First-principles data

With LDA, we obtain for the Mo-Ir-Pt compound Mo2IrPt5 in Amm2 a density of states N(E) averaged over approximately E_F ± 0.4 eV of 0.926 states/eV per atom.
With r²SCAN, we obtain for a neutral Sr vacancy defect in Sr2Pd6BSi in C2/m (periodic cell with 30 atoms) a density of states N(E) averaged over approximately E_F ± 0.4 eV of 0.373 states/eV per atom.
Calculations on the Nb-Pt-Al compound Nb6PtAl in Pm-3 with GAM yield a density of states N(E) averaged over approximately E_F ± 0.4 eV of 1.220 states/eV per atom.
Calculations on Pt substituting for Cu in CoCuAl in F-43m (1 in 8) with r²SCAN yield a density of states N(E) averaged over approximately E_F ± 0.4 eV of 0.442 states/eV per atom, a spin polarization near the Fermi level of -14.00 %, a total magnetic moment per cell of 13.76 μB and a max. atomic spin moment m_s of 1.819 μB.